* trigonal Mn₂Ga₂Ge (P3̄m1), (101̄0)-oriented surface, 10.6 Å film: r²SCAN net spin moment 1.33 μ_B/atom